Computed values

NpBr6Cl in #12
functional: r2SCAN+rVV10 shifted to the HSE06 gap
theoretical absorption onset energy minus bandgap: 0.22 eV
photon energy at which the direct absorption coefficient reaches 10 μm⁻¹: 2.25 eV
direct-transition absorption coefficient α(589 nm): 5.2 per μm
limiting efficiency of a 0.5-micrometre-thick solar cell based on the direct absorption spectrum: 22.8 %

AuNi3Si6 in #166
functional: r²SCAN
remark: metallic, and in good metals electrons carry most of the heat
K/G: 2.54
compressional wave velocity: 6.18 km s⁻¹
transverse acoustic velocity: 3.14 km s⁻¹
average sound speed v_avg: 3.52 km s⁻¹
ΘD: 438 K
minimal lattice thermal conductivity (k_min): 1.2 W m⁻¹ K⁻¹

Zr2Cu2Au in P4/mbm
functional: r²SCAN
real dielectric function ε1(633 nm): 3.2
optical dielectric constant (imaginary part, 633 nm): 20

wurtzite MgSe in P63mc
functional: r2SCAN+rVV10
Se 4p orbital occupancy per atom: 5.4
occupied Se 4p band centre relative to the VBM: -1.40 eV

Au2CaSi2 in #139
functional: r²SCAN
Drude plasma energy ħΩ_p: 5.70 eV
Fermi-surface rms average of vF: 9.62 ×10⁵ m/s
resistivity–mean free path product (ρλ): 14.9 ×10⁻¹⁶ Ω m²
minimum unscreened plasma frequency: 5.47 eV
plasma frequency along the direction where it is highest: 6.13 eV
ρ0λ along the best axis: 13.1 ×10⁻¹⁶ Ω m²

MnNa2GeSe4 in #82
functional: r2SCAN+rVV10
average QTAIM charge of Na: 0.86 e
average QTAIM charge of Mn: 1.12 e
average QTAIM charge of Ge: 1.07 e
average QTAIM charge of Se: -0.98 e

In2BiSe4 in #87
functional: r2SCAN+rVV10
Bi 6s orbital occupancy per atom: 2.0
occupied Bi 6s band centre relative to the VBM: -9.99 eV
Bi 6p orbital occupancy per atom: 2.5
occupied Bi 6p band centre relative to the VBM: -2.20 eV
In 5s orbital occupancy per atom: 1.0
occupied In 5s band centre relative to the VBM: -5.96 eV

BaU2N4 in Fd-3m
functional: HSE
theoretical bandgap: 2.32 eV

Sc3Zr5N8 in R-3m
functional: r²SCAN
average QTAIM atomic volume of Sc: 8.9 Å³
average QTAIM atomic volume of Zr: 11.3 Å³
average QTAIM atomic volume of N: 13.2 Å³

In2CrZr6 in #189
functional: r²SCAN
shortest Zr–Cr bond length: 2.72 angstrom
shortest Zr–In bond length: 3.09 angstrom

BaMoP2O8 in #147
functional: r2SCAN+U
in-plane (ab) electron effective mass: 7.1 m_0
c-axis electron effective mass: 25 m_0

TaMgLaSrO6 in #7
functional: r²SCAN
O 2p orbital occupancy per atom: 5.0
occupied O 2p band centre relative to the VBM: -1.68 eV

barium stannate (BaSnO3) in #14
functional: r²SCAN
K0: 106 GPa
measured: BaSnO3 (cubic, Pm-3m): bulk modulus = 146 GPa (ceramic)

antiperovskite SnFe3C
functional: r²SCAN
maximum integrated spin magnetization within an atomic sphere: 2.20 μ_B

Bi2YRb3S6 in #12
functional: HSE
theoretical bandgap: 2.75 eV

Ba2Cu2VF12 in P-1
functional: r2SCAN+U
hole band mass in a direction inclined at 10° to [100]: 14 m_0
hole mass along an axis tilted 8° from [01−1]: 27 m_0

Ni5HfP4 in #71
functional: r²SCAN
volume-specific absorption cross-section σ_abs/V of a small sphere in H₂O (400–700 nm): 18 μm²/μm³
volume-specific absorption cross-section σ_abs/V of a small sphere in H₂O (700–1350 nm): 7.2 μm²/μm³

Ni2La8C in #12
functional: r²SCAN
C11: 33.6 GPa
C12: 11.4 GPa
C13: 16.1 GPa
C22: 60.9 GPa
C23: 15.4 GPa
C33: 32.7 GPa

Fe9Sc2La in #166
functional: r²SCAN
K0: 115 GPa

EuPbF7 in #4
functional: r²SCAN
magnitude of ms(Eu) with SOC: 5.83 μ_B
total spin magnetization with SOC: 5.98 μB per formula unit

stannous sulfate (SnSO4) in #2
functional: r2SCAN+rVV10 shifted to the HSE06 gap
n(589 nm) at 39° from the b axis: 1.86
index of refraction at 589 nm for light polarized 51° from the c-axis: 1.90
index of refraction at 589 nm for light polarized 39° from the c-axis: 1.92

PdCu2Te2Se in #12
functional: r²SCAN
Cu 3d orbital occupancy per atom: 9.7
Cu 3d-band center vs. EF (occupied states): -2.76 eV
Pd 4d orbital occupancy per atom: 9.1
Pd 4d-band center vs. EF (occupied states): -3.24 eV
Te 5s orbital occupancy per atom: 1.9
Te 5s-band center vs. EF (occupied states): -11.58 eV

V2RhAg2S6 in #2
functional: r²SCAN
Vzz(Ag): -20.8 ×10²¹ V/m²
EFG asymmetry (Ag): 0.04
Vzz(Rh): -7.62 ×10²¹ V/m²
EFG asymmetry (Rh): 0.75
Vzz(V): 4.11 ×10²¹ V/m²
EFG asymmetry (V): 0.42

BiBa7Se5 in #63
functional: r2SCAN+rVV10
Fermi-level DOS projected onto Ba 5d orbitals (per eV per Ba atom): 0.18
Fermi-level DOS projected onto Bi 6s orbitals (per eV per Bi atom): 0.004
Fermi-level DOS projected onto Bi 6p orbitals (per eV per Bi atom): 0.057
Fermi-level DOS projected onto Se 4p orbitals (per eV per Se atom): 0.011

GeS2F12 in Pnnm
functional: r2SCAN+rVV10
energy spacing of the two uppermost valence bands: 0.00 eV

CuPF6 in Fm-3m
functional: r²SCAN
shortest P–F bond length: 1.62 angstrom
shortest Cu–F bond length: 2.21 angstrom

Ti2I3Cl3 in #38
functional: HSE
maximum magnitude of the atomic-sphere moment μ(Ti): 0.76 μ_B

InRb3Cs2Br6 in #12
functional: r2SCAN+rVV10
energy spacing of the two uppermost valence bands: 1.04 eV

Y3GeTe2 in #15
functional: r2SCAN+rVV10
Drude plasma energy ħΩ_p: 3.51 eV
Fermi-surface rms average of vF: 6.45 ×10⁵ m/s
resistivity–mean free path product (ρλ): 26.6 ×10⁻¹⁶ Ω m²
minimum unscreened plasma frequency: 3.26 eV
plasma frequency along the direction where it is highest: 3.76 eV
ρ0λ along the best axis: 23.0 ×10⁻¹⁶ Ω m²

BaPdN in P42/mmc
functional: r²SCAN
average QTAIM atomic volume of Ba: 24.9 Å³
average QTAIM atomic volume of Pd: 24.5 Å³
average QTAIM atomic volume of N: 13.5 Å³

SnPd9Mg2 in #107
functional: r²SCAN
interband ε2 at 0.5 eV: 85
interband ε2 at 0.75 eV: 60
interband ε2 at 1 eV: 54
interband ε2 at 1.25 eV: 38
interband ε2 at 1.5 eV: 29
interband ε2 at 2 eV: 18

CsCu2I2Cl in P21/m
functional: r2SCAN+rVV10
Cs 5p orbital occupancy per atom: 6.0
occupied Cs 5p band centre relative to the VBM: -8.45 eV
Cu 3d orbital occupancy per atom: 9.9
occupied Cu 3d band centre relative to the VBM: -1.44 eV
I 5p orbital occupancy per atom: 5.5
occupied I 5p band centre relative to the VBM: -3.08 eV